Computed values

- (010)-oriented Zr2N2O surface in C2/m, no. 12, d_slab = 4.3 Å: HSE12s computed energy gap 3.54 eV
- (100)-oriented AlAsO4 surface in P21, no. 4, d_slab = 8.9 Å: HISS (remark: doubtful: a missing or small moment may come from starting with too little spin, or none) ionization energy 7.86 eV